Computed values

Task: estimate the DFT-HSE06 result for LiTl3Co2Cl8 (No. 164).
Answer: theoretical band gap 4.23 eV

Q: What does r2SCAN+U give for RaMn(AsO4)2 (No. 12)?
A: The effective mass of electrons along the crystallographic b axis is 9.1 m₀ and the electron effective mass along [10−1] is 10 m₀.

Q: What does DFT-r2SCAN give for CsPdF3 (No. 221)?
A: The cesium 5p occupation number per atom is 5.9, the normalized first moment of the occupied Cs 5p projected density of states about the VBM is -5.87 eV, the palladium 4d occupation number per atom is 8.3, the normalized first moment of the occupied Pd 4d projected density of states about the VBM is -1.43 eV, the fluorine 2p occupation number per atom is 5.7 and the normalized first moment of the occupied F 2p projected density of states about the VBM is -3.27 eV.

Q: What does r2SCAN+U shifted to the HSE06 gap give for Li2MnVF6 (R3)?
A: The n∞ is 1.49, the ion-clamped dielectric constant is 2.22, the 589 nm refractive index is 1.50, the Δn (long-wavelength limit) is 0.001, the Δn(589 nm) is 0.002 and the Abbe coefficient is 65.